Simulation summary

rev-vdW-DF2 predicts that Br incorporated on the Te sublattice (site 1 of 3) in MoVSeTe3 (P3m1) (1 out of 12) (remark: doubtful: the average over energy may be far from the value at the Fermi level itself, and can even change the other way) has a density of electronic states g(E) within roughly 0.4 eV on either side of the Fermi level of 0.471 states/eV per atom.